First-principles data

compound & symmetry & case & functional & remark & unit-cell parameter a [Å] & b [Å] & length of lattice vector c [Å] & mean dopant–neighbour distance over the 13 closest atoms [Å] & relative variation of the volume per atom [%] \\
\hline
URuSi & Pnma & Y substituting for U, 1 in 8 & PBEsol & doubtful: the cells may be in different spin or electronic states, so their differences needn't come from the stated change & 7.316 & 4.080 & 6.648 & 3.035 & 2.041 \\